Formula & Space group & Method & Average Bader charge of Cu [e] & Average Bader charge of S [e] \\
\hline
orthorhombic CuS & Cmcm & r²SCAN & 0.56 & -0.56 \\